DFT results

Q: What does r²SCAN give for Ti₃Co₂Zn₃ (R-3m)?
A: The V/N is 14.0 Å³ per atom.

Task: estimate the r²SCAN result for HfGe₂ (P6₂22).
Answer: transport spin polarisation P_t (negative for minority spin) 0.00 %, min. plasma freq. over all directions 4.99 eV, maximum directional plasma frequency ω_p,max 5.42 eV, resistivity–MFP product 13.7 10⁻¹⁶ Ω m², ρ_0λ along the optimal transport axis 12.8 10⁻¹⁶ Ω m² and resistivity times electron mean free path along the axis where the product is largest 15.9 10⁻¹⁶ Ω m²